crystal, symmetry, system, experiment, method, result
SrSnO3, "Cmcm, No. 63", -, "SrSnO3 (perovskite, Pnma): optical gap = 4.06 eV", r²SCAN+rVV10, calculated electronic band gap 3.2 eV
ordered Sb2Se0.5Te2.5, "C2/m, No. 12", -, -, DFT (LDA), volume 30 Å3/atom
La3BiAs2, Immm, -, -, DFT (r2SCAN), lowest zone-centre optic mode frequency (negative when imaginary) 65.36 cm-1
Ti2AlN MAX phase, -, under +1.12% shear between [0001] and [11-20], -, PET-OMAD-S (machine-learned potential), E_strain 0.525 meV/atom; tangential stress 1.183 GPa